DFT results

S impurity at the Sigma 11 (332) symmetric tilt boundary about [1-10] in fcc Cu (1 solute atom per 1.20 nm²) was studied in DFT (r2SCAN) (remark: not checked against measurements), where its free-surface segregation energy, ΔE_seg^FS, relative to substitutional solute in bulk Cu, for the lowest-energy site on either fracture surface (negative = segregation favored) equals -2.53 eV. Within ωB97X-D3(BJ), gaseous PtO2 (name: platinum dioxide) is found to have a harmonic wavenumber of normal mode 1 of 4 in order of increasing frequency of 103 cm-1, a harmonic wavenumber of normal mode 2 of 4 in order of increasing frequency of 103 cm-1, a harmonic wavenumber of normal mode 3 of 4 in order of increasing frequency of 797 cm-1 and a harmonic wavenumber of normal mode 4 of 4 in order of increasing frequency of 1072 cm-1. Within CCSD(T)-corrected RPA+rSE//r2SCAN+rVV10, the MoOCl₄ adsorption complex on an amorphous SiO₂ surface carrying Si-CH₃ groups (4.1 groups/nm²) (intact molecule, surface coverage 0.69 nm^-2) (remark: not checked against measurements; one small patch, and a learned potential made the glass) is found to have a binding energy to the surface (negative if bound) of -0.54 eV. Within hybrid DFT (HSE06), the C_Si-V_Si complex in zinc-blende Si₀.₅Ge₀.₅ (an ordered alloy, charge +1, spin 1/2, about Cs symmetry, nucleus: Ge with 1 C at 2.08 Å and 3 Si at 2.44 Å, 3.41 Å from the atom with the most spin) (remark: sensitive to the k-mesh; the isotropic part lacks core polarization) is found to have a ⁷³Ge Fermi contact hyperfine interaction of -9.05 MHz and a ⁷³Ge dipolar hyperfine constant T (A∥ = a_iso + 2T) of -1.42 MHz. Within RPBE//rev-vdW-DF2, the reaction N2* → 2 N* on Al-terminated Al3Ta(110) (remark: the reactant is unbound in this method, so this means little) is found to have a reaction barrier measured from the adsorbed reactant of 0.20 eV. The reaction [C2H3O2]* + WCl5 → Cl* + [C2H3O2]WCl4* at a full inhibitor layer of acetic acid (bound by AcOH → C2H3O2* + ½ H2; 5.6 per nm²) on clean TiN (100) facet (1.78 nm² periodic slab model) was studied in r2SCAN+rVV10 (remark: not checked against measurements; in the adsorbed product the ligand only bridges to the surface), where its reaction energy to the adsorbed products, relative to the separated reactants equals -0.90 eV. Within transition-state theory on HSE06-D3(BJ)//r2SCAN+rVV10, the reaction C3H9OSi* + H* → C3H10OSi at a full inhibitor layer of (dimethylamino)trimethylsilane (bound by SiMe3(NMe2) + H* → SiC3H9* + C2H7N; 2.0 per nm²) on β-Si3N4(0001) with 6.0 OH and 6.0 NH per nm² (1.50 nm² cell) (remark: r2SCAN+rVV10 missed its lab check on layers' densities and losses; no saddle was found; the product isn't quite the equation's; the slab has a lower form) is found to have a log10 of the net rate per site in s⁻¹ at 150 °C, ignoring competing reactions of -33.0, a log10 of the net rate per site in s⁻¹ at 250 °C, ignoring competing reactions of -23.0, a log10 of the net rate per site in s⁻¹ at 350 °C, ignoring competing reactions of -16.3 and a log10 of the net rate per site in s⁻¹ at 450 °C, ignoring competing reactions of -11.4. The reaction Si-O + HBr → Si-Br + H-O of one molecule with one Si-O bond in Si₂₇C₁₈O₄₅H₅₄ model of porous organosilicate glass (SiCOH) with two methyls for every three silicon atoms (one bond selected for low ETS, r = 1.64 Å, θ(Si–O–Si) = 128°, nearest neighbors of attacked Si: 3 O and 1 C, of leaving O: 2 Si) was studied in PBE0-D3(BJ) on r2SCAN+rVV10 geometries (remark: not checked against measurements; the glass is a bond-switching model), where its E(pre-reaction complex) − E(empty glass) − E(free molecule) equals -0.36 eV. An O atom (bonded to 4 Zn; 3.00 Å from the defect) (the higher in coupling of 2 such) at interstitial H (charge -1; as a hydroxyl; nearest metals Zn at 2.3 Å, Zn at 2.3 Å, In at 2.5 Å, Zn at 2.6 Å and Zn at 2.6 Å) in amorphous In-Zn-O with In:Zn = 1:5 was studied in DFT (r2SCAN) (remark: such values missed their lab check; a learned potential made the glass; it may ionize in a larger cell; metals trap two of the electrons, and in HSE06 such forms are almost never as stable as charge +1; includes a lasting rearrangement of the glass), where its oxygen-17 quadrupolar coupling C_Q equals 2.69 MHz and its asymmetry ηQ of the quadrupole coupling tensor equals 0.56. An O atom (bonded to C, and to Ru of the surface; accepting an H bond from O) of intact adsorbed acetylacetone (enol) on bare Ru(0001) (coverage 0.99 per nm²) was studied in r2SCAN ΔSCF on r2SCAN+rVV10 geometries (remark: its lab check passed, but had no case like this), where its BE(O 1s) relative to the Fermi edge with single-line experimental calibration equals 531.13 eV. Within PBE0-D3(BJ), the gas-phase reaction SiBr3N(CH3)2 → CH3NCH2 + SiHBr3 is found to have a magnitude of the imaginary frequency at the transition state of 829 cm-1, a transition-state C–H bond length for the bond being broken of 1.824 Å, a transition-state Si–N bond length for the bond being broken of 1.812 Å and a transition-state Si–H distance for the bond being formed of 1.626 Å. Within rev-vdW-DF2, Mo(HF)(NH)F₂* dissociation to Mo(NH)F₂* + HF* on β-Mo₂N(001) (Mo/N termination) (remark: this method puts whole depositions too far uphill) is found to have a reaction energy at infinite separation of the adsorbed species of -0.42 eV.